r²SCAN gives titanium azide trichloride (P-1, no. 2) an average N 1s screening shift of 2.05 eV.